First-principles data

1. LuScSi2O7 (C2), -0.8% biaxial strain in the (010) plane: DFT-r2SCAN calculated smallest direct gap 5.486 eV
2. ordered Nb0.5Ta0.5Si (Amm2, #38): PET-OMAD-S (machine-learned potential) bulk modulus 173 GPa
3. InGaPSb (P3m1), +2.4% biaxial strain in the (0001) plane: PBE+D3(BJ) volume 28 Å³/atom
4. Al4As3Bi (P3m1, #156): DFT-PBEsol formation energy -0.2 eV/atom
5. CuRu2 (Fm-3m, #225): PET-OMat-S (machine-learned potential) formation energy 1.0 eV/atom
6. 3C-SiC (F-43m, #216), -0.5% biaxial strain in the (001) plane: DFT-PBEsol energy relative to the unstrained cell 0.718 meV/atom, mean in-plane stress, positive in tension -2.186 GPa
7. Ge2Si (P3m1, #156): DFT (LDA) volume 21 Å³/atom
8. ordered In0.5Al0.5N (P4/mmm, #123): PET-OMat-S (machine-learned potential) (remark: without LO-TO splitting) highest zone-center phonon 620 cm-1